Calculated properties

crystal & case & functional & remark & mean ICOHP per H–Pt bond for H adsorbed in an fcc hollow and coordinated to 3 Pt [eV] & bond order (ICOBI) averaged over the bonds from added H in a face-centred cubic (fcc) hollow to its 3 Pt neighbours \\
\hline
H/Pt(111) with 11.2 H atoms nm⁻² adsorbed on the originally clean surface & 0.80 nm² cell & r2SCAN+rVV10 & from a provisional projection; r2SCAN+rVV10's magnetism here may be an artefact & -1.68 & 0.23 \\